Simulation summary

crystal; functional; remark; result
lone Ti ad-atom on Ir(100); transition-state theory on PBEsol with r2SCAN+rVV10's prefactor; "the same calculation in r2SCAN+rVV10 missed its lab check on barriers; the prefactor is assumed, and may be tenfold off"; "adatom-surface atom exchange rate per path at 25 °C 2.3e-17 s⁻¹; adatom-surface atom exchange rate per path at 100 °C 1.7e-11 s⁻¹; adatom-surface atom exchange rate per path at 250 °C 7.9e-05 s⁻¹; adatom-surface atom exchange rate per path at 400 °C 0.40 s⁻¹"
lone Ti ad-atom on Cu(110); transition-state theory on PBEsol with r2SCAN+rVV10's prefactor; "the same calculation in r2SCAN+rVV10 missed its lab check on barriers; the adatom is metastable, as it's lower once it enters or rearranges the surface; the prefactor is assumed, and may be tenfold off; only a scale, as the barrier is under 3 kT"; adatom-surface atom exchange rate per path at 400 °C 1.4e+11 s⁻¹
a single Co adatom on Al(111) with Pd in a quarter of its top layer; transition-state theory on r2SCAN+rVV10; "not checked against measurements; the search for paths was incomplete; the adatom is metastable, as it's lower once it enters or rearranges the surface; functionals disagree on its spin; the added element's arrangement is assumed"; "adatom-surface atom exchange rate per path at 25 °C 6.7e+08 s⁻¹; adatom-surface atom exchange rate per path at 100 °C 4.2e+09 s⁻¹; adatom-surface atom exchange rate per path at 250 °C 3.4e+10 s⁻¹; adatom-surface atom exchange rate per path at 400 °C 1.1e+11 s⁻¹"
a single Ru adatom on one layer of pseudomorphic Cu on Pt(111); transition-state theory on RPBE with r2SCAN+rVV10's prefactor; "not checked against measurements; the adatom is metastable, as it's lower once it enters or rearranges the surface; it's partly embedded in the top layer; functionals disagree on its spin; the added element's arrangement is assumed; the prefactor is assumed, and may be tenfold off; only a scale, as the barrier is under 3 kT"; "adatom-surface atom exchange rate per path at 25 °C 8.2e+11 s⁻¹; adatom-surface atom exchange rate per path at 100 °C 1.1e+12 s⁻¹; adatom-surface atom exchange rate per path at 250 °C 1.6e+12 s⁻¹; adatom-surface atom exchange rate per path at 400 °C 1.9e+12 s⁻¹"
lone Os ad-atom on Au(111); transition-state theory on RPBE with r2SCAN+rVV10's prefactor; "the same calculation in r2SCAN+rVV10 missed its lab check on barriers; the prefactor is assumed, and may be tenfold off"; "adatom-surface atom exchange rate per path at 25 °C 1.3e+07 s⁻¹; adatom-surface atom exchange rate per path at 100 °C 1.4e+08 s⁻¹; adatom-surface atom exchange rate per path at 250 °C 2.2e+09 s⁻¹; adatom-surface atom exchange rate per path at 400 °C 1e+10 s⁻¹"
lone Cr ad-atom on Rh(110); transition-state theory on r2SCAN+rVV10 with PBEsol's prefactor; "this method missed its lab check on barriers; the slab's magnetism may be an artefact; the prefactor is assumed, and may be tenfold off"; "adatom-surface atom exchange rate per path at 25 °C 240 s⁻¹; adatom-surface atom exchange rate per path at 100 °C 21000 s⁻¹; adatom-surface atom exchange rate per path at 250 °C 3.6e+06 s⁻¹; adatom-surface atom exchange rate per path at 400 °C 6.1e+07 s⁻¹"
lone Mn ad-atom on Ag(100); transition-state theory on PBEsol with r2SCAN+rVV10's prefactor; "the same calculation in r2SCAN+rVV10 missed its lab check on barriers; the prefactor is assumed, and may be tenfold off"; "adatom-surface atom exchange rate per path at 25 °C 860 s⁻¹; adatom-surface atom exchange rate per path at 100 °C 73000 s⁻¹; adatom-surface atom exchange rate per path at 250 °C 1.1e+07 s⁻¹; adatom-surface atom exchange rate per path at 400 °C 1.9e+08 s⁻¹"
W on Ta(110)-supported pseudomorphic bilayer Ti (one adatom); transition-state theory on PBEsol; "not checked against measurements; a lower route may have been missed; the added element's arrangement is assumed; the prefactor is assumed, and may be tenfold off"; "adatom-surface atom exchange rate per path at 25 °C 9.1 s⁻¹; adatom-surface atom exchange rate per path at 100 °C 2000 s⁻¹; adatom-surface atom exchange rate per path at 250 °C 930000 s⁻¹; adatom-surface atom exchange rate per path at 400 °C 2.8e+07 s⁻¹"